Compound & Symmetry & Case & Theory & Remark & Result \\
\hline
Li5In4 intermetallic & #164 & (11-20)-oriented surface, 9.4-Å-thick slab & DFT-PBEsol & - & mean distance to the nearest neighbour 2.851 Å; distance between the film's outermost nuclei 7.853 Å; shortest distance between two atoms 2.777 Å \\
tin platinum selenide SnPtSe4 & #15 & freestanding sheet, 2-layer slab & PBE+D3(BJ) & - & mean distance to the nearest neighbour 2.549 Å; height between the outermost atoms 8.642 Å; mean spacing of the layers 5.609 Å \\
SrCdSbF & #129 & - & RPBE & without LO-TO splitting & top optical phonon 220 cm⁻¹ \\
AlNbAs2Br2 & Pm & sheet, 1 layer & WC & doubtful & electron affinity 4.93 eV \\